Compound & System & Method & E$_{HOMO}$ − E$_{vac}$ of the slab before the reaction step [eV] & Vacuum-referenced LUMO level of the slab prior to the reaction [eV] & E$_{HOMO}$ − E$_{vac}$ of the slab after the reaction step with any gaseous product removed [eV] & Vacuum-referenced LUMO level of the slab after the step and desorption of any gaseous product [eV] \\
\hline
OH-terminated α-cristobalite SiO$_{2}$(101) with 4.9 OH nm⁻² as single silanols & reaction O-SiMe2(NMe2)* + O → O-SiOMe(NMe2)* + Me (ligand's substitution by a radical; following O-H* + SiMe2(NMe2)2 → O-SiMe2(NMe2)* + HNMe2; the grafted Si is bonded to one O of the surface), 1.63 nm² cell & r2SCAN+rVV10 & -6.13 & -1.00 & -6.83 & -5.21 \\